Computed values

Compound; Space group; Case; Functional; Result
LiVO3; R3c, no. 161; -; r²SCAN; high-frequency dielectric constant ε_∞ (r2SCAN) 5.44
NaSr2SbO; P4/mmm, no. 123; carriers: both; HSE06 with spin-orbit coupling where it matters, at 300 K; "HSE06 electron DOS mass 0.21 m0; HSE06 hole DOS mass 0.26 m0"